Calculated properties

[a mean-field microkinetic model on rev-vdW-DF2 (worse than guessing on published processes)] thermal ALD of ScSi on Sc/Si-terminated ScSi(010) (axes c < a < b) from ScCl3, then SiH3Cl, doses: 10 Pa for 2 s then 100 Pa for 10 s, with 5 s purges (remark: this model missed its lab check; the model has no silicide that is richer in Si; saturation is unsure, as dense layers rebuild the surface; no growth of ScSi; that may be false, as this functional puts deposition too far uphill): net growth per cycle of scandium at a deposition temperature of 400 °C = 0.00 atoms/nm², net growth per cycle of silicon at a deposition temperature of 400 °C = 0.00 atoms/nm²